The reaction [C4H7O2]* + HfCl4 → Cl* + [C4H7O2]HfCl3* at a full inhibitor layer of butanoic acid (bound by nPrCOOH + OH* → C4H7O2* + H2O; 5.0 per nm²) on non-crystalline HfO2 with 6.7 surface OH groups per square nanometer (1.19 nm² of surface per supercell) was studied in r²SCAN+rVV10 (remark: an unconfirmed saddle; one patch of a glass that a learned potential made), where its shorter reacting Hf-O distance at the transition state equals 2.66 Å, its d_long(Hf-O) of the reacting pairs at the TS equals 3.19 Å, its shorter reacting Cl-Hf distance at the transition state equals 2.30 Å and its d_long(Cl-Hf) of the reacting pairs at the TS equals 4.42 Å.